r²SCAN+rVV10 run on methylated a-SiO₂ (SiOCH model) with 2.8 Si-CH₃ and 1.4 OH per nm², reaction OH* + PhPO3H2 → C6H6O3P* + H2O (PhPO3H2 = phenylphosphonic acid), 1.45 nm² cell (remark: one patch of a glass that a learned potential made; the slab may have a lower form) finished: Bader charge of the reacting Si atom at the transition state = 3.36 e, Bader charge of the reacting H atom at the transition state = 0.66 e
r²SCAN+rVV10 run on amorphous Si₃N₄ with 4.3×10¹⁴ cm⁻² NH₂ and 4.3×10¹⁴ cm⁻² NH, reaction Ta(NtBu)(NMe2)3 → TaC10H27N4* (in which the surface's N-Si bond parts; Ta(NtBu)(NMe2)3 = (tert-butylimido)tris(dimethylamido)tantalum), 1.16 nm² cell (remark: one patch of a glass that a learned potential made; the slab has a lower form) finished: Bader charge of the reacting Si atom at the transition state = 3.09 e